1. SiO₂ film on the Si(110) substrate, Si atom (bonded to 3 Si at 2.36 to 2.49 Å; 2.1 Å from the defect's centre; 7.0 Å into the Si from the interface) at a Si vacancy (charge 0; 6.7 Å into the Si from the interface) in a stack: HSE06 ΔSCF (remark: atoms' shifts narrowly missed their lab check; one small model of the interface; the frozen core made Si's shifts 12% too large in test molecules) silicon 2p core-electron binding energy relative to its average inside the Si with the defect absent 0.10 eV